Calculated properties

Hf2SSe2Te, freestanding sheet / PBE (remark: doubtful) / electron affinity 5.07 eV
ordered In0.5Ga1.5O3 [Cm], (100) biaxial strain, ε∥ = -2.4%, ε⊥ = 0 / CHGNet 0.3.0 (machine-learned potential) / energy relative to the unstrained cell 7.476 meV/atom / mean in-plane stress, positive in tension -4.011 GPa
Eu3Ni4Al4 [I-43m] / PBE+U / largest spin moment on one atom 6.730 μB
CaCdGeP2 [P63mc], uniaxially strained by +2% along [11-20], zero transverse strain / HSE06 / calculated smallest direct gap 0.511 eV
diamond-cubic Ge [Fd-3m] / GFN1-xTB (tight binding) / transverse speed of sound in a polycrystal 2.628 km/s / elastic Debye temperature 300.8 K; vs measured: transverse speed of sound = 3.26 km/s, Debye temperature = 374 K
NbWC [P3m1] / SevenNet-l3i5 (machine-learned potential) / shear modulus (Hill average) 72.22 GPa / Young's modulus (Hill average) 194.5 GPa / elastic constant C11 286.0 GPa / elastic constant C12 143.9 GPa / elastic constant C13 182.6 GPa / elastic constant C33 333.1 GPa
RbCuTe [P4/nmm] / r2SCAN+D3(BJ) / lowest optical phonon at the zone centre (negative if imaginary) -64.36 cm⁻¹
TlGaSSe [P-6m2], +1% [1-100] uniaxial strain / PBE+D3(BJ) / volume 26.1 Å³/atom